* Nb2Os (No. 164): OFR2 volume 16 Å³/atom
* Cd2Hg3Se5 (No. 160): DFT-r2SCAN volume 29 Å³/atom
* C30H20OS (No. 2): DFT (LDA) (remark: doubtful) hole mass (harmonic mean over directions) 3.058 m_e
* Nb4WMo3 (No. 139), I4/mmm order with 50% unlike pairs: PET-MAD-S 1.6 (machine-learned potential) energy of formation -0.1 eV/atom